When Al₆Co₅Pt (Cmmm) is calculated with HISS, the computed band gap Eg is 0.00 eV.